Calculated properties

| crystal | space group | functional | result | measured |
|---|---|---|---|---|
| Y2Pd4GaSn3 | P-4m2 | r²SCAN | absorptive part of the interband relative permittivity at 3 eV 8.1; absorptive part of the interband relative permittivity at 5 eV 6.2 | - |
| titanium(IV) oxide (TiO2) | Pnma | HSE06 | calculated band gap 4.8 eV | TiO2 (phase not stated): band gap = 3.0 eV (bulk) |